- amorphous InGaZnO4 (cooled at 270 K/ps), O atom (bonded to 1 In and 3 Zn; 2.84 Å from the defect) at an O vacancy holding one H (charge +1; as H on metal; the missing O was bonded to 1 In, 1 Ga and 2 Zn; nearest metals Zn at 1.6 Å, In at 2.2 Å, Zn at 2.6 Å, Ga at 3.1 Å and In at 3.4 Å): r2SCAN (remark: such values missed their lab check; a learned potential made the glass; includes a lasting rearrangement of the glass) nuclear quadrupole coupling constant C_Q of ¹⁷O 2.38 MHz, EFG asymmetry parameter η 0.27